Computed values

| Compound | Case | Theory | Closest bonding distance of adsorbate Hf to surface Cu [Å] | Closest bonding distance of adsorbate I to surface Cu [Å] | Maximum change in Hf–I bond length upon adsorption [Å] |
|---|---|---|---|---|---|
| HfI<sub>4</sub> on clean Cu(111) | not dissociated, surface concentration 1.14E14 cm-2 | r2SCAN+rVV10 | 2.39 | 2.75 | 0.254 |